{"compound": "gas-phase dissociation AsH(NEt2)2 → As(NEt2)2 + H", "method": "ωB97M-V//ωB97X-D3(BJ)", "remark": "not checked against measurements", "bond dissociation energy (BDE) at 0 K [eV]": 2.82}
{"compound": "the reaction cyclo[CCHCH(O)CHCH]* → cyclo[CCCHCH(O)CH]* + H* on Rh(100)", "method": "harmonic transition-state theory on rev-vdW-DF2", "remark": "this method missed its lab check on barriers", "log₁₀ of the forward rate constant kf (s⁻¹) at 200 °C": 8.1, "log₁₀ of the forward rate constant kf (s⁻¹) at 300 °C": 9.1, "log₁₀ of the forward rate constant kf (s⁻¹) at 400 °C": 9.7, "lg(k_rev/s⁻¹) at 300 °C, site-normalised, unit coverages": 8.9}
{"compound": "C interstitial near the nitrided SiO₂/4H-SiC interface on the polar faces", "system": "0.6 Å into the amorphous SiO2 from interface 2, the C face, (000-1), of 4H-SiC against nitrided SiO2, bonded to 1 N + 1 O + 1 Si at charge +2, bonded to 1 N + 1 O + 2 Si at charge -2", "method": "DFT-HSE06", "remark": "one site in one model; its depth differs with its charge; this method missed its lab check", "Fermi contact coupling of 14N at the atom carrying the most spin, charge state +1 [MHz]": 26.0}
{"compound": "zircon-type hafnium orthosilicate", "system": "La–vacancy complex (La_Hf–V_O), charge -2, spin 1/2, about Cs symmetry, nucleus: La with 7 O at 2.32 to 2.62 Å, part of the defect, 3.41 Å from the atom with the most spin", "method": "DFT-HSE06", "net spin within the atom's Voronoi cell [electrons]": 0.164, "Ns↑ − Ns↓ in the atom's PAW sphere [electrons]": 0.001, "Np↑ − Np↓ in the atom's PAW sphere [electrons]": 0.005, "Nd↑ − Nd↓ in the atom's PAW sphere [electrons]": 0.069, "f component of the site's PAW-sphere spin magnetisation [electrons]": 0.034}
{"compound": "Si(OH)₂-O Si-O bond of the ring Si(OH)₂O(SiH₂O) (a strained SiO₂ cluster model) cleaved by H₃PO₄ with H₃O⁺ in water", "system": "3 extra explicit H2O, [preassociated etchant] = 1 M, associative mechanism", "method": "ωB97M-V/SMD//B3LYP-D4", "remark": "this method missed its lab check", "Eel(reactant complex) − Eel(separated reactants) [kJ/mol]": -48.3, "relative electronic energy of TS1 (Si–O bond forming, separated reactants = 0) [kJ/mol]": -44.0, "electronic energy of the intermediate (IM, adduct) relative to the separated-reactant asymptote [kJ/mol]": -74.0, "ΔE(TS2, Si–O cleavage + H transfer) vs. separated reactants [kJ/mol]": -51.2, "product complex (PC) electronic energy relative to infinitely separated reactants [kJ/mol]": -139.4}
{"compound": "V_Si near the SiO₂/Si₀.₇₅Ge₀.₂₅(110) interface (Si₀.₇₅Ge₀.₂₅ pseudomorphic to Si)", "system": "z = 2.6 Å into Si₀.₇₅Ge₀.₂₅, with z = 0 at interface 2, site surrounded by 2 Ge and 2 Si nearest neighbours", "method": "HISS", "remark": "one site in one model; includes a wider rearrangement of the stack; the same calculation in HSE06 missed its lab check", "effective correlation energy U_eff at charge state -1 [eV]": 0.40}
{"compound": "4H-silicon carbide", "system": "Be–F complex (Be_Si–F_C), 4H polytype, charge 0, spin 1/2, on the hexagonal site of Si and the quasi-cubic site of C, about C1 symmetry, nucleus: Si with 3 C at 1.83 to 1.85 Å and 1 F at 1.85 Å, 3.45 Å from the atom with the most spin", "method": "DFT-HSE06", "remark": "this charge is never the stable one; the isotropic part lacks core polarization", "²⁹Si a_iso [MHz]": -6.69, "²⁹Si anisotropic hyperfine parameter b (with A∥ = a + 2b) [MHz]": -5.26}
{"compound": "SnF4(001)", "system": "reaction Sn(C2H5)2* + 2 F* → Sn vacancy + SnF2(C2H5)2(g) at a top Sn atom (originally bonded to 6 F), 1.65 nm² cell", "method": "ωB97M-V//r2SCAN+rVV10", "remark": "not checked against measurements; a state may be metastable", "ΔE_des of the etch product [eV]": 3.46}
{"compound": "pristine In₀.₅Ga₀.₅As(110)", "system": "O atom (bonded to H and C, and to Ga of the surface) of intact adsorbed MeOH, adsorbate coverage of 0.69 per nm²", "method": "r2SCAN+rVV10", "remark": "the alloy is an ordered stand-in", "O–H bond length [Å]": 0.98, "O–C bond length [Å]": 1.44, "O(adsorbate)-Ga(surface) bond distance [Å]": 2.10, "height relative to the topmost heavy atom of the surface before adsorption [Å]": 1.0}
{"compound": "reaction SiI₃N(C(CH₃)(NCH(CH₃)₂))(CH(CH₃)₂)* → iPr-amd* + SiI₃* on Ni/Si-terminated NiSi(010) (axes b < a < c)", "system": "iPr-amd: N,N'-diisopropylacetamidinate", "method": "harmonic transition-state theory on r2SCAN+rVV10//rev-vdW-DF2", "remark": "the same calculation in rev-vdW-DF2 missed its lab check on barriers; the surface itself rearranges; a lower, chelated state may have been missed; a lower path, on which other bonds change too, may exist; only an estimate, as no saddle converged; further bonds break past the saddle", "log₁₀ of the forward rate constant kf (s⁻¹) at 200 °C": 6.6, "log₁₀ of the forward rate constant kf (s⁻¹) at 300 °C": 7.6, "log₁₀ of the forward rate constant kf (s⁻¹) at 400 °C": 8.2}
{"compound": "interstitially incorporated Ti in amorphous Si₃N₄", "system": "charge q = +1, EF − E_VBM = Eg/2, mean of the per-cell minimum-energy sites", "method": "PBEsol on r2SCAN geometries", "remark": "not checked against measurements; a learned potential made the glass; the guest binds to a flaw of the glass in some cells", "dissolution energy relative to bulk Ti [eV]": -0.09, "solution energy referenced to the isolated Ti atom [eV]": -5.91}
{"compound": "gallium antimonide", "space_group": "F4̄3m", "system": "knocked-on gallium atom, struck atom bonded to 4 Sb, 8.29 eV transferred, single event, 144 atoms per cell, 0 K, initial momentum ~3° off [110] and 38° off the direction to a bonded atom, Ga lying 4.3 Å downrange at a lateral offset of 0.2 Å", "method": "r2SCAN molecular dynamics", "recoil atom kinetic energy after 5.19 fs [eV]": 8.05, "recoil atom kinetic energy after 7.57 fs [eV]": 7.78, "recoil atom kinetic energy after 12.48 fs [eV]": 6.95, "recoil atom kinetic energy after 17.72 fs [eV]": 5.80, "recoil atom kinetic energy after 26.6 fs [eV]": 4.36, "recoil atom kinetic energy after 39.79 fs [eV]": 4.11}